Q: What does PBEsol give for tetragonal intermetallic Zr₄CdGa in I422?
A: The mean density of states in a window of roughly ±0.4 eV centred on EF is 1.102 states/eV per atom and the highest Gamma-point phonon wavenumber of the calculated cell is 262.4 1/cm.

Task: estimate the SOGGA result for rhombohedral MgGe₃S₂Se₂ in R3̄m (remark: doubtful).
Answer: electron band mass 0.18 m_0

Task: estimate the r2SCAN result for La2Zn3Hg3Si2 in C2.
Answer: enthalpy of formation -0.42 eV/atom

Task: estimate the LDA result for trigonal Rh₃P₃I₅Cl in P31m.
Answer: G_VRH 19.23 GPa, polycrystalline Young's modulus (Hill) 50.49 GPa, highest Gamma-point phonon wavenumber of the calculated cell 452.9 1/cm, mixing enthalpy with respect to P3m1 RhPCl₂ and P3m1 RhPI₂ 15.01 meV per atom and Poisson's ratio (Voigt–Reuss–Hill average) 0.313

Task: estimate the M06-2X result for orthorhombic SnSSe in I2₁2₁2₁ (lattice fixed to that of GeSSe).
Answer: calculated minimum direct band gap 4.906 eV

Q: What does r2SCAN give for InGa6As5Sb2 in Imm2 (+1% biaxial strain in the (001) plane)?
A: The energy difference ΔE with respect to the unstrained lattice is 1.626 meV per atom and the mean in-plane stress σ∥ (positive = tensile) is 1.014 GPa.

Task: estimate the rev-vdW-DF2 result for HgSn2ZnTe4 in C2/m.
Answer: mean density of states in a window of roughly ±0.2 eV centred on EF 0.385 states/eV per atom

Q: What does PBEsol give for InGaSb2 in P-4m2 (remark: without LO-TO splitting)?
A: The top zone-centre optical mode is 207 1/cm.